With PBEsol+U, we obtain for Cu2MgSiSe2Te2 (space group Fmm2) a mean atomic volume of 24.4 Å^3/atom.